Calculated properties

When a slab model of the orthorhombic Pca21 Hf0.5Zr0.5O2 (111) surface (free-standing, 4 cation layers) (P ∥ c, alt. Hf/Zr planes, F⁻ ads. on (+) face, O swapped for F on (−) face, 1 each per 45 Å²) is calculated with PBEsol on r²SCAN+rVV10 geometries (remark: not checked against measurements), the surface energy per unit area (mean of both faces, relative to the crystal and free HF and H2O at 0 K) is 0.81 J/m^2, the E_rel w.r.t. bulk monoclinic P21/c, HF(g) and H2O(g) at 0 K is 341.9 meV per cation, the bulk energy difference ΔE, parent phase minus monoclinic (P21/c) phase is 55.2 meV per cation, the formation energy per surface charge pair from the bare film and HF, with H2O as byproduct (negative values are favorable) is -2.900 eV and the vacuum level difference between the polar faces (positive minus negative) is 0.34 eV.
When a freestanding ZrO2 thin film with (111) surfaces and 5 cation layers derived from the cubic P-43m structure (at -1.5% biaxial strain, bare, held to its symmetry) is calculated with one-shot HSE06 on r²SCAN+rVV10 orbitals and geometries (remark: not checked against measurements; keeps its phase only while its symmetry is held), the surface energy per unit area (mean of both faces, relative to the equally strained crystal) is 0.96 J/m^2 and the ΔE vs. unstrained bulk m-phase (P21/c) is 398.0 meV per cation.
When a slab model of the orthorhombic Pca21 HfO2 (010) surface (free-standing, 6 cation layers) (biaxially strained by +1.5%, bare surfaces, polar axis [001]) is calculated with one-shot HSE06 on r²SCAN+rVV10 orbitals and geometries (remark: not checked against measurements; it may have no barrier to the lower form; only metastable), the surface energy per unit area (mean of both faces, relative to the equally strained crystal) is 1.85 J/m^2 and the ΔE vs. unstrained bulk m-phase (P21/c) is 611.6 meV per cation.